Calculated properties

- In₂GaAl₅N₈ (space group P3m1), (0001) plane strained biaxially by +0.8%: GGA-PBE strain normal to the (0001) plane -0.433 %
- In₂GaAl₃N₆ (space group P31m), 33% unlike-species pairs, P31m ordering: PET-MAD-S 1.6+D3(BJ) (machine-learned potential) shear modulus (Hill average) 93.79 GPa, Young's modulus (Hill average) 240.9 GPa, elastic constant C11 320.6 GPa, elastic constant C12 126.7 GPa, elastic constant C13 103.4 GPa, elastic constant C33 367.1 GPa